Simulation summary

crystal, symmetry, method, result
Ti3ZnGa4Al2, Cmmm, r2SCAN, theoretical band gap E_g 0.0 eV
LuOCl, P4/nmm, r2SCAN+D4, crystal density 7.87 g/cc; energy relative to competing phases 60 meV atom⁻¹